DFT results

| crystal | case | method | remark | result |
|---|---|---|---|---|
| clean TiN(100) surface | Mo(CO)6 adsorbed on a full inhibitor layer of 1-hexyne (bound by BuCCH → C6H9* + ½ H2; 5.6 per nm²), 1.78 nm² of surface per supercell | rev-vdW-DF2//r2SCAN+rVV10 | not checked against measurements; its electronic state is in doubt | energy change on adsorption of the intact molecule (negative if bound) -0.28 eV |
| clean W(110) | dichlorobis(cyclopentadienyl)hafnium adsorbed on a full inhibitor layer of butanethiol (bound by BuSH → C4H9S* + ½ H2; 6.1 per nm²), 1.48 nm² of surface per supercell | r2SCAN+rVV10 | not checked against measurements | energy change on adsorption of the intact molecule (negative if bound) -0.38 eV |
| amorphous MoO3 with 4.1 OH per nm² (a model of molybdenum's native oxide) | reaction MoCl5 → MoCl4* + Cl* at a full inhibitor layer of bis(dimethylamino)dimethylsilane (bound by SiMe2(NMe2)2 + H* → SiC4H12N* + C2H7N; 2.0 per nm²), less one molecule per cell,, 1.46 nm² cell | r2SCAN+rVV10 | one patch of a glass that a learned potential made; the reference layer relaxed to a lower form | net Bader charge of the reacting O atom at the TS -1.01 e; net Bader charge of the reacting Cl atom at the TS -0.60 e |
| clean Ru(0001) | reaction Hf(MeCp)2Me2 → C14H19Hf* + H* (by C-H scission; Hf(MeCp)2Me2 = dimethylbis(methylcyclopentadienyl)hafnium) at a full inhibitor layer of (dimethylamino)trimethylsilane (bound by SiMe3(NMe2) → SiC5H14N* + ½ H2; 1.9 per nm²), 1.57 nm² supercell, gas pressure 10 Pa | transition-state theory on rev-vdW-DF2//r2SCAN+rVV10 | not checked against measurements; assumes that the H is carried off; the inhibitors move aside, over an unknown barrier; with estimated vibrations | log10(r_net / s⁻¹) per site at 150 °C, competing reactions neglected -10.8; log10(r_net / s⁻¹) per site at 250 °C, competing reactions neglected -9.4; log10(r_net / s⁻¹) per site at 350 °C, competing reactions neglected -8.4 |
| amorphous Si3N4 film surface with NH2 and NH site densities of 4.3 and 4.3 nm⁻², respectively | reaction [C8H17O3P]H* + HfCp(NMe2)3 → [C8H17O3P]Hf(C5H5)(NMe2)2* + HNMe2 (HfCp(NMe2)3 = (cyclopentadienyl)tris(dimethylamido)hafnium) at a full inhibitor layer of octylphosphonic acid (bound by OctPO3H2 + NH2* → PC8H18O3* + NH3; 4.3 per nm²), 1.16 nm² supercell, gas pressure 10 Pa | transition-state theory on rev-vdW-DF2//r2SCAN+rVV10 | not checked against measurements; from a constrained structure, not a true saddle; its edge-sharing tetrahedra may be unusually reactive; one patch of a glass that a learned potential made; the final products' energy is unknown; the slab has a lower form; with estimated vibrations | log10(r_net / s⁻¹) per site at 150 °C, competing reactions neglected -69.6; log10(r_net / s⁻¹) per site at 250 °C, competing reactions neglected -57.1; log10(r_net / s⁻¹) per site at 350 °C, competing reactions neglected -48.6 |
| OH-terminated amorphous HfO2 (6.7 OH nm⁻²) | Hf(NO3)4 adsorbed on a full inhibitor layer of acetic acid (bound by AcOH + OH* → C2H3O2* + H2O; 6.7 per nm²), 1.19 nm² of surface per supercell | transition-state theory on ωB97M-V//r2SCAN+rVV10 | not checked against measurements; one patch of a glass that a learned potential made; with estimated vibrations | Arrhenius activation energy of molecular desorption at 250 °C 1.71 eV; log10 of the molecular desorption rate constant in s⁻¹ at 150 °C -0.5; log10 of the molecular desorption rate constant in s⁻¹ at 250 °C 3.4; log10 of the molecular desorption rate constant in s⁻¹ at 350 °C 6.0 |
| OH-terminated amorphous Al2O3 (7.2 OH nm⁻²) | reaction O-[C3H9Si]* + InCp → O-In* + [C3H9Si]C5H5 (InCp = (cyclopentadienyl)indium) at a full inhibitor layer of (dimethylamino)trimethylsilane (bound by SiMe3(NMe2) + H* → SiC3H9* + C2H7N; 2.7 per nm²), 1.11 nm² of surface per supercell | HSE06-D3(BJ)//r2SCAN+rVV10 | not checked against measurements; one patch of a glass that a learned potential made; the slab has a lower form | reaction energy before product desorption, relative to the separated reactants 0.92 eV; reaction energy from the separated reactants to the separated products 1.75 eV |
| OH-terminated amorphous SiO2 (4.1 OH nm⁻²) | Co(CO)3(NO) adsorbed on a full inhibitor layer of (dimethylamino)trimethylsilane (bound by SiMe3(NMe2) + H* → SiC3H9* + C2H7N; 2.8 per nm²), less one molecule per cell,, 1.45 nm² supercell, gas pressure 10 Pa | transition-state theory on r2SCAN+rVV10 | not checked against measurements; one patch of a glass that a learned potential made; the slab has a lower form; with estimated vibrations | log10 of the equilibrium fractional coverage by the intact molecule at 250 °C, ignoring reactions -7.7 |